According to vdW-DF2, CF<sub>3</sub>COOH on Mo(110) precovered with 0.5 ML O in threefold hollow sites, (2×1) cell (molecularly adsorbed at 0.89 per nm²) (remark: at best metastable, as a reacted form is lower in r2SCAN+rVV10) has a minimum O-Mo distance between adsorbate O and surface Mo of 2.42 Å. At the rev-vdW-DF2 level, CO<sub>2</sub> surface species on a Mo<sub>3</sub>Si(110) slab with silicon termination shows a nearest surface Mo distance from adsorbate O of 2.12 Å, a nearest surface Si distance from adsorbate C of 1.94 Å, a nearest surface Mo distance from adsorbate C of 2.45 Å and a max. O-C bond length (adsorbate) of 1.30 Å.